Within r²SCAN, Ga<sub>4</sub>Zn<sub>4</sub>Sc<sub>3</sub> (Immm, orthorhombic) is found to have an avg. Bader vol. (Sc) of 12.1 Å3, an avg. Bader vol. (Zn) of 17.1 Å3 and an avg. Bader vol. (Ga) of 20.4 Å3.
CaSeBr (C2/m, monoclinic) was studied in r2SCAN+rVV10, where its avg. Bader vol. (Ca) equals 13.5 Å3, its avg. Bader vol. (Se) equals 33.3 Å3 and its avg. Bader vol. (Br) equals 34.5 Å3.
C<sub>26</sub>H<sub>18</sub>Br<sub>2</sub>N<sub>2</sub>Ni (P-1, triclinic) was studied in r2SCAN+rVV10, where its avg. Bader vol. (N) equals 15.9 Å3, its avg. Bader vol. (H) equals 6.5 Å3, its avg. Bader vol. (Ni) equals 12.9 Å3, its avg. Bader vol. (C) equals 11.1 Å3 and its avg. Bader vol. (Br) equals 38.1 Å3.
Within r2SCAN+rVV10, C<sub>12</sub>H<sub>17</sub>MnN<sub>3</sub> (P-1, triclinic) is found to have an avg. Bader vol. (N) of 12.7 Å3, an avg. Bader vol. (H) of 7.0 Å3, an avg. Bader vol. (Mn) of 11.9 Å3 and an avg. Bader vol. (C) of 9.1 Å3.
Within r²SCAN, Sn<sub>2</sub>Al<sub>3</sub>CuLa<sub>3</sub> (P-62m, hexagonal) is found to have an avg. Bader vol. (La) of 23.9 Å3, an avg. Bader vol. (Cu) of 21.3 Å3, an avg. Bader vol. (Al) of 20.8 Å3 and an avg. Bader vol. (Sn) of 34.5 Å3.
Al<sub>4</sub>CuCa<sub>2</sub>Ge<sub>2</sub> (I4/mmm, tetragonal) was studied in r²SCAN, where its avg. Bader vol. (Ca) equals 14.7 Å3, its avg. Bader vol. (Cu) equals 28.3 Å3, its avg. Bader vol. (Al) equals 10.8 Å3 and its avg. Bader vol. (Ge) equals 36.9 Å3.
Al<sub>2</sub>MnTa<sub>3</sub>C (Fd-3m, cubic) was studied in r²SCAN, where its avg. Bader vol. (Ta) equals 15.4 Å3, its avg. Bader vol. (Mn) equals 19.3 Å3, its avg. Bader vol. (Al) equals 11.0 Å3 and its avg. Bader vol. (C) equals 11.4 Å3.
Within r2SCAN+rVV10, SnZn<sub>2</sub>Ba<sub>2</sub>As<sub>4</sub> (C2/m, monoclinic) is found to have an avg. Bader vol. (Ba) of 26.5 Å3, an avg. Bader vol. (Zn) of 15.3 Å3, an avg. Bader vol. (Sn) of 24.3 Å3 and an avg. Bader vol. (As) of 30.0 Å3.
Ru<sub>2</sub>SrSi<sub>2</sub> (I4/mmm, tetragonal) was studied in r²SCAN, where its avg. Bader vol. (Sr) equals 17.5 Å3, its avg. Bader vol. (Ru) equals 20.8 Å3 and its avg. Bader vol. (Si) equals 16.3 Å3.
HgPd<sub>5</sub>Se (P4/mmm, tetragonal) was studied in r²SCAN, where its avg. Bader vol. (Pd) equals 16.5 Å3, its avg. Bader vol. (Hg) equals 17.6 Å3 and its avg. Bader vol. (Se) equals 15.8 Å3.
Within r²SCAN, Ga<sub>7</sub>Ni<sub>4</sub>Ca<sub>3</sub> (C2/m, monoclinic) is found to have an avg. Bader vol. (Ca) of 12.9 Å3, an avg. Bader vol. (Ni) of 17.2 Å3 and an avg. Bader vol. (Ga) of 18.2 Å3.
CsKGeBr4 (I4mm) was studied in r2SCAN+rVV10, where its avg. Bader vol. (Cs) equals 39.2 Å3, its avg. Bader vol. (K) equals 24.4 Å3, its avg. Bader vol. (Ge) equals 16.7 Å3 and its avg. Bader vol. (Br) equals 40.8 Å3.
Ti<sub>2</sub>ZrC<sub>3</sub> (P-3m1, trigonal) was studied in r²SCAN, where its avg. Bader vol. (Zr) equals 11.0 Å3, its avg. Bader vol. (Ti) equals 8.1 Å3 and its avg. Bader vol. (C) equals 13.2 Å3.
CeLiFr<sub>2</sub>I<sub>6</sub> (Fm-3m, cubic) was studied in r2SCAN+U, where its avg. Bader vol. (Fr) equals 49.1 Å3, its avg. Bader vol. (Li) equals 4.3 Å3, its avg. Bader vol. (Ce) equals 22.0 Å3 and its avg. Bader vol. (I) equals 55.1 Å3.
Within r²SCAN, IrRuTe<sub>4</sub> (P2/m, monoclinic) is found to have an avg. Bader vol. (Ru) of 17.9 Å3, an avg. Bader vol. (Ir) of 20.7 Å3 and an avg. Bader vol. (Te) of 26.0 Å3.
Al<sub>3</sub>AuLa<sub>4</sub> (P4/mmm, tetragonal) was studied in r²SCAN, where its avg. Bader vol. (La) equals 24.8 Å3, its avg. Bader vol. (Au) equals 30.5 Å3 and its avg. Bader vol. (Al) equals 29.9 Å3.